Computed values

Calculations on the (100) surface of Ta2NbGa2 (P4/mbm) (6.8 Å film) with r2SCAN yield a surface energy of 2.82 J/m2.
Calculations on a (1 0 0) slab of NaAg<sub>2</sub>Cl<sub>3</sub> (sodium silver chloride) (I4/mmm) (slab thickness = 7.8 Å) with AM05 yield an ionization energy of 5.16 eV.
With PBEsol+DMFT, we obtain for Zn<sub>Mn</sub> in BaSrMn<sub>2</sub>O<sub>5</sub> (barium strontium manganese oxide) (P4/mmm) (1 of 8 replaced) (remark: not the ground state) a largest lasting moment of a d shell in the paramagnet of 3.836 μB and a largest instantaneous moment of a d shell of 3.930 μB.
With rVV10+SOC, we obtain for Bi<sub>Pd</sub> in cubic PdSe<sub>2</sub> (1 of 8 replaced) a density of states within about 0.4 eV of the Fermi level of 0.564 states/eV per atom.
With PET-OMAD-S (machine-learned potential), we obtain for Cd<sub>3</sub>PbSSeTe<sub>2</sub> (Fmmm) a volume of 25.6 Å³/atom.
With r2SCAN+rVV10, we obtain for the (10-11) surface of MnGe (P6/mmm) (10.8 Å film) (remark: doubtful: it includes the strain energy of another functional's geometry) a surface energy of 1.99 J/m2.
With PBEsol+D3(BJ), we obtain for the (100) surface of SrIn2I4 (C2/m) (18.2 Å film) (remark: doubtful: it includes the strain energy of another functional's geometry) a surface energy of 0.15 J/m2.
With HSE06, we obtain for Cd<sub>Nb</sub> (site 3 of 3) in BaNb<sub>7</sub>O<sub>9</sub> (barium niobium oxide) (P4/mmm) (doped with 14.3% cadmium) a density of states within about 0.4 eV of the Fermi level of 0.190 states/eV per atom.
With HSE06, we obtain for an intermetallic FrPbBi(0 1 0) slab (Imm2) (slab thickness = 10.8 Å) a surface energy of 0.14 J/m2.
With r2SCAN, we obtain for BaCa<sub>3</sub>Sr<sub>2</sub>Fe<sub>2</sub>O<sub>12</sub> (P-4) a volume of 13.5 Å³/atom.
With sX-LDA, we obtain for a (1 0 0) slab of BeZn<sub>4</sub>S<sub>5</sub> (beryllium zinc sulfide) (I-4m2) (slab thickness = 3.7 Å) a calculated smallest direct gap of 3.773 eV.
Calculations on Sr<sub>Ca</sub> in Ca<sub>2</sub>Nb<sub>2</sub>O<sub>7</sub> (calcium niobium oxide) (Fd-3m) (1 of 8 replaced) with evGW0@r2SCAN yield a calculated widest gap near the Fermi level of 3.313 eV and a calculated gap between filled and empty levels of 3.313 eV. When undoped Ca2Nb2O7 (phase not stated) is measured, the band gap is 4.3 eV (powder).
Calculations on Ta<sub>2</sub>NbWC<sub>4</sub> (tantalum niobium tungsten carbide) (P4mm) with r2SCAN yield a lattice constant a of 3.143 Å, a lattice constant c of 8.865 Å, a density of 13.02 g/cm³, a mean distance to the nearest neighbour of 2.199 Å and a shortest distance between two atoms of 2.183 Å.
Calculations on Zn substituting for Pd (12-fold site) in Pd5InGe (P4/mmm) (1 in 20) with HSE06 yield a density of states within about 0.4 eV of the Fermi level of 0.174 states/eV per atom.
With LDA, we obtain for a (1 1 0) slab of Cs<sub>2</sub>KRhCl<sub>6</sub> (cesium potassium rhodium chloride) (Fm-3m) (slab thickness = 7.4 Å) an electron affinity of 3.89 eV.
Calculations on Pt<sub>2</sub>SeS (P4/mmm) with GFN1-xTB (tight binding) yield a volume of 17.8 Å³/atom.